Calculated properties

* C15 TaV2 [Fd-3m, cubic], Na_Ta, 1 out of 8: SCAN (remark: doubtful) density of states within about 0.4 eV of the Fermi level 1.137 states/eV per atom
* monoclinic Ge3Se4Sn3Te2 [Cm, monoclinic], I_Te (next to 4 Ge and 2 Sn), 1 out of 6: r2SCAN lattice constant a 18.55 Å, lattice constant b 4.187 Å, lattice constant c 8.739 Å, mean distance from the doped site to its 6 nearest neighbours 3.283 Å, change in volume per atom 0.906 %
* tetragonal In8Sr(100) surface [I4/mmm, tetragonal], 4.9 Å thick film: HSE06 work function 4.15 eV
* cubic Rh7Ru [Fm-3m, cubic], O_i⁰, 32-atom host supercell: r2SCAN density of states within about 0.4 eV of the Fermi level 1.221 states/eV per atom
* trigonal SSe3SnTa [P3m1, trigonal], Bi_S, 1 out of 4: PET-OMAD-S (machine-learned potential) (remark: doubtful: it includes the strain energy of another functional's geometry) substitution energy 2.18 eV
* tetragonal PdZn3(100) surface [I4/mmm, tetragonal], 5.7 Å thick film: HSE06 (remark: doubtful: it includes the strain energy of another functional's geometry) surface energy 1.16 J/m²
* trigonal Al3Rh2 [P-3m1, trigonal]: LDA density of states within about 0.4 eV of the Fermi level 0.513 states/eV per atom
* CsNaHgS2 [C2/m], neutral Na interstitial, 30-atom cell, from the pure elements: SevenNet-l3i5+D3(BJ) (machine-learned potential) formation energy -0.92 eV
* triclinic Bi2F12Zn [P-1, triclinic]: LDA electron effective mass 0.73 electron masses
* Ti2InN [R-3m], (11-20) surface, 9.2 Å film: r2SCAN mean distance to the nearest neighbour 2.251 Å, distance between the film's outermost nuclei 8.118 Å, shortest distance between two atoms 1.950 Å
* orthorhombic barium thiosilicate [Ama2, orthorhombic], Ge_Si, 1 out of 4: r2SCAN substitution energy 1.13 eV
* orthorhombic ClI5Zr2 [Amm2, orthorhombic], Te_I (site 2 of 3), 20% Te substitution: r2SCAN+D3(BJ) (remark: doubtful) net spin moment of the cell 0.500 μB, largest spin moment on one atom 0.142 μB
* LaSnSe [I4/mmm], neutral Se vacancy, 30-atom cell: r2SCAN density of states within about 0.4 eV of the Fermi level 0.440 states/eV per atom
* monoclinic Al2Ca2Ga(010) surface [C2/m, monoclinic], 4.5 Å thick film: r2SCAN work function 3.16 eV
* tetragonal Fe4Hf3Ta(110) surface [P4/mmm, tetragonal], 4.3 Å thick film: r2SCAN theoretical band gap 0.00 eV
* PuAl2 [Fd-3m], neutral Pu vacancy, 24-atom cell: PBEsol (remark: doubtful: the moment doesn't fit the electron count, so bands are partly filled on this k-mesh) net spin moment of the cell 6.129 μB, largest spin moment on one atom 4.927 μB
* rhombohedral Mo2Ta2W3(10-11) surface [R-3m, rhombohedral], 11.4 Å thick film: BLYP work function 3.58 eV
* CrAl12 [Im-3], (001) surface, 3.7 Å film: rMS-RPBEl density of states within about 0.2 eV of the Fermi level 0.446 states/eV per atom, spin polarisation near the Fermi level -25.59 %, largest spin moment on one atom 3.447 μB
* tetragonal AuCuGe2La(100) surface [I-4m2, tetragonal], 10.7 Å thick film: HSE06 density of states within about 0.2 eV of the Fermi level 0.290 states/eV per atom
* PdZrMoSe6 [Cm], neutral B interstitial, 27-atom cell, from the pure elements: r2SCAN+SOC (remark: doubtful: it includes the strain energy of another functional's geometry) formation energy 1.46 eV
* tetragonal AuC2Cs [P4/mmm, tetragonal]: LDA theoretical widest gap near the Fermi level 1.784 eV, theoretical gap between filled and empty levels 1.784 eV
* monoclinic Ba2O9V3 [P21, monoclinic], Mo_V (site 2 of 3), 1 out of 6: r2SCAN (remark: doubtful) substitution energy 1.77 eV
* hexagonal IrMg3Y3Zn2 [P-62m, hexagonal]: PBEsol (remark: without LO-TO splitting) highest zone-center phonon 303 cm⁻¹
* trigonal BaGeIrO6 [P312, trigonal]: PBEsol (remark: not the ground state; doubtful) shear modulus (Hill average) 37.44 GPa, Young's modulus (Hill average) 99.80 GPa, elastic constant C11 204.1 GPa, elastic constant C12 108.5 GPa, elastic constant C13 57.00 GPa, elastic constant C33 111.2 GPa